DFT results

We ran HSE06 on Rb2TeAt6(101) surface [I4/m, no. 87] (20.2 Å thick) and found that its surface energy σ is 0.04 J m-2.
When S-site P in Ac2SH4 [R-3m, no. 166] (1/7 substitution) is calculated with r²SCAN, the net magnetic moment of the simulation cell (spin only) is 1 Bohr magnetons and the largest single-site spin moment (m_max) is 0.595 Bohr magnetons.
We ran rVV10 on a neutral Cu interstitial in W2TiMoTe8 [Pmm2] (24-atom cell) and found that its density of states within about 0.4 eV of the Fermi energy is 0.361 states/eV per atom.
When Zn-site Ni (site 4 of 4) in Ir3Zn7 [P-1, no. 2] (1/21 substitution) is calculated with SCAN+rVV10 (remark: doubtful: it includes the strain energy of another functional's geometry), the substitution energy E_sub is -0.05 eV.
When KCaBiI6(11-20) surface [P312, no. 149] (3.9 Å thick) is calculated with HSE12s, the EA is 3.99 eV.
When In substituting for Sn (site 4 of 6) in Pd6NiAu2Sn6 [P3m1] (1 in 18) is calculated with TM, the density of states within about 0.4 eV of the Fermi energy is 0.416 states/eV per atom.
When the (10-10) surface of Y2RhGa3 [P63/mmc] (14.2 Å film) is calculated with GGA-PBEsol, the surface energy σ is 1.22 J m-2.
We ran LDA on Ba2ZrTaO6 [Fm-3m, no. 225] and found that its density of states within about 0.4 eV of the Fermi energy is 0.191 states/eV per atom.
When MgBiO3 [R-3, no. 148] is calculated with LDA (remark: doubtful: it includes the strain energy of another functional's geometry), the formation energy is -1.98 eV per atom.
We ran r²SCAN on PtPdSi(010) surface [Amm2, no. 38] (9.3 Å thick) and found that its density of states within about 0.2 eV of the Fermi energy is 0.264 states/eV per atom.
When NiTeO4 [Imma, no. 74] is calculated with TASK (remark: not the ground state), the magnetic moment is 0.33 μB/atom.
When a thin film exposing the (10-10) face of Y4PdZn2Al (t_film ≈ 7 Å, surface ∥ parent {211}_cubic, outermost Al → In) is calculated with GGA-PBEsol, the WF is 3.31 eV.
We ran GGA-PBEsol on Sr4BiP2 [I-42d, no. 122] and found that its density of states within about 0.4 eV of the Fermi energy is 0.733 states/eV per atom.
We ran PET-OMat-S (machine-learned potential) on LiAg3Cd2Ge2Se6Te2 [P1, no. 1] and found that its G_Hill is 13.97 GPa, its isotropic Young's modulus in the Voigt–Reuss–Hill (VRH) scheme is 37.33 GPa, its Γ-point frequency of the computational cell's topmost phonon branch is 323.8 cm-1, its ΔH_mix relative to Li2CdGeSe3Te (Cm) and Ag2CdGeSe3Te (Cm) is -0.001 meV atom⁻¹, its Poisson's ratio (Hill) is 0.336 and its longitudinal acoustic velocity (polycrystalline average) is 3.280 km s⁻¹.
When Mg-site Li in SrMg4Y3 [P4/mmm, no. 123] (1/16 substitution) is calculated with r²SCAN, the unit-cell parameter a is 5.527 Å, the unit-cell edge length c is 7.757 Å, the average of the 14 shortest interatomic distances from the doping site is 3.606 Å and the lattice volume change on a per-atom basis is -0.119 %.
We ran r2SCAN+SOC on La2Zn2CdGa2 [C2/m, no. 12] (remark: doubtful: it includes the strain energy of another functional's geometry) and found that its formation energy is -0.52 eV per atom.